Crystal & Space group & System & Theory & Result \\
\hline
monoclinic HfO2 & P21/c & Mg on Hf's site next to N on O's site, charge 0, spin 1/2, on the O site with 3 Hf at a mean 2.08 Å, about C1 symmetry, nucleus: O with 3 Hf at 2.14 to 2.18 Å and 1 Mg at 2.29 Å, 2.67 Å from the atom with the most spin & PBEsol on HSE06 geometries & isotropic hyperfine parameter a for ¹⁷O -6.74 MHz; ¹⁷O anisotropic hfi parameter (A∥ − a)/2 -3.67 MHz; ∫(ρ↑ − ρ↓) dV over the atom's Voronoi cell 0.023 electrons \\
m-zirconium oxide & - & complex formed by carbon on the oxygen site and scandium on the zirconium site, charge +1, spin 1, on the O site with 3 Zr at a mean 2.09 Å, about C1 symmetry, nucleus: O with 3 Zr at 2.04 to 2.13 Å, 2.74 Å from the atom with the most spin & HSE06 & isotropic hyperfine parameter a for ¹⁷O -8.23 MHz; ¹⁷O anisotropic hfi parameter (A∥ − a)/2 -3.35 MHz; ¹⁷O quadrupolar coupling constant CQ -0.69 MHz; EFG asymmetry (Vxx − Vyy)/Vzz 0.69; ∫(ρ↑ − ρ↓) dV over the atom's Voronoi cell 0.045 electrons; Ns↑ − Ns↓ in the atom's PAW sphere 0.002 electrons \\
alpha-aluminium oxide & - & complex formed by chlorine on the oxygen site and yttrium on the aluminum site, charge +2, spin 1/2, about C1 symmetry, nucleus: O with 4 Al at 1.87 to 2.01 Å, 2.47 Å from the atom with the most spin & PBEsol on HSE06 geometries & isotropic hyperfine parameter a for ¹⁷O -7.98 MHz; ¹⁷O anisotropic hfi parameter (A∥ − a)/2 -19.9 MHz; ∫(ρ↑ − ρ↓) dV over the atom's Voronoi cell 0.122 electrons \\